First-principles data

Task: estimate the r²SCAN result for a Ga atom (bonded to 4 O at 1.83 to 1.91 Å) (the lower in coupling of 2 such) in amorphous InGaZnO4 of low density (5.24 g/cm³) (defect-free, quenched sample 7) (remark: such values missed their lab check; a learned potential made the glass).
Answer: C_Q (e²qQ/h) of ⁷¹Ga -15.4 MHz and EFG asymmetry parameter η 0.80